Simulation summary

With r²SCAN on HSE06 geometries, we obtain for an interstitial Ti atom (Ti(i)) in GaAs (charge +1, spin 3/2, about Td symmetry, nucleus: As with 4 Ga at 2.39 to 2.46 Å, 5.02 Å from the atom with the most spin, mean of 4 alike) (remark: the isotropic part lacks core polarization; in a test radical the isotropic part was over 25% off the all-electron value) a Fermi contact hyperfine constant of ⁷⁵As of 9.70 MHz and a b(⁷⁵As) (anisotropic hf term, A∥ = a + 2b) of -0.72 MHz.